## K3SbSe4 (space group R3c), temperature: 30
r²SCAN+rVV10 results
maximum directional lattice thermal conductivity at 30 K from the Boltzmann transport equation with r2SCAN: 3.60 W/mK
isotopically pure average lattice thermal conductivity at 30 K (r2SCAN, BTE): 3.20 W/mK
four-phonon scattering rate of heat-carrying phonons normalized to their total rate at 30 K (Boltzmann equation, r2SCAN functional): 6.3 %
mean free path above which phonons carry half of the heat at 30 K (Boltzmann transport, r²SCAN): 73.6 nm
phononic thermal conductivity κph parallel to the crystallographic a axis at 30 K from the BTE at the r2SCAN level: 2.88 W/mK
lattice contribution to the thermal conductivity along b at 30 K (Boltzmann transport, r2SCAN meta-GGA): 2.88 W/mK

## LaRhI (space group P-3m1), temperature: 30
r²SCAN+rVV10 results
remark: without scattering by electrons
maximum directional lattice thermal conductivity at 30 K from the Boltzmann transport equation with r2SCAN: 62.45 W/mK
isotopically pure average lattice thermal conductivity at 30 K (r2SCAN, BTE): 44.57 W/mK
phononic thermal conductivity κph parallel to the crystallographic a axis at 30 K from the BTE at the r2SCAN level: 62.45 W/mK
lattice contribution to the thermal conductivity along b at 30 K (Boltzmann transport, r2SCAN meta-GGA): 62.45 W/mK
lattice thermal conductivity along the c axis at 30 K (BTE, r2SCAN): 8.81 W/mK